{"formula": "MgNi4Al3", "sg": "R-3m", "xc": "r2SCAN", "cell volume per atom [Å³/atom]": 12.1}
{"formula": "CaAgSn", "sg": "Pnma, orthorhombic", "xc": "r2SCAN", "cell volume per atom [Å³/atom]": 24.6}
{"formula": "W5Si3N", "sg": "P63/mcm, hexagonal", "xc": "r2SCAN", "cell volume per atom [Å³/atom]": 13.2}
{"formula": "inverse spinel MgGa2O4", "sg": "Imma, orthorhombic", "xc": "r2SCAN", "cell volume per atom [Å³/atom]": 10.1}